Computed values

At the r2SCAN, against HSE06's band edges level, O(i) in inverse spinel Zn2SnO4 in Imma, orthorhombic shows a donor level below the CBM of 1.71 eV, an acceptor ionization energy ΔEA from the valence band edge of 2.76 eV and a deepest defect transition level, from the nearer of the VBM and CBM of 1.11 eV. At the r2SCAN+rVV10, against HSE06's band edges level, Co(i) in Ag2CdSiTeSe3 in Cm, monoclinic shows a donor level below the CBM of 0.23 eV and a deepest defect transition level, from the nearer of the VBM and CBM of 0.23 eV. At the r2SCAN, against HSE06's band edges level, Tl(Zn) in ZnH2C4O4 in C2/c, monoclinic shows a donor level below the CBM of 2.12 eV, an acceptor ionization energy ΔEA from the valence band edge of 2.88 eV, a deepest defect transition level, from the nearer of the VBM and CBM of 2.12 eV, a defect PL peak position of 1.57 eV and a classical carrier capture barrier ΔEb of 0.62 eV. At the r2SCAN, against HSE06's band edges level, Sn(Pb) in Pb2MgO5 in Cmcm, orthorhombic shows a donor level below the CBM of 0.96 eV and a deepest defect transition level, from the nearer of the VBM and CBM of 0.48 eV. According to r2SCAN+rVV10, against HSE06's band edges, Zn(i) in Pb2Ti3O8 in C2/m, monoclinic has a donor level below the CBM of 0.18 eV and a deepest defect transition level, from the nearer of the VBM and CBM of 0.34 eV. At the r2SCAN, against HSE06's band edges level, Ar(Ba) in BaBi2O6 in P-31m, trigonal shows a donor level below the CBM of 1.38 eV, an acceptor ionization energy ΔEA from the valence band edge of 1.47 eV and a deepest defect transition level, from the nearer of the VBM and CBM of 1.38 eV. At the a hydrogen-like model (on r2SCAN+rVV10's band mass) level, Br(i) in Hg2CdTe2Se in Cmc21, orthorhombic (remark: a hydrogen-like estimate) shows a donor level below the CBM of 0.00 eV and a deepest defect transition level, from the nearer of the VBM and CBM of 0.00 eV. According to r2SCAN, against HSE06's band edges, O(i) in In4GeS4 in Pa-3, cubic has a donor level below the CBM of 1.56 eV and a deepest defect transition level, from the nearer of the VBM and CBM of 0.45 eV.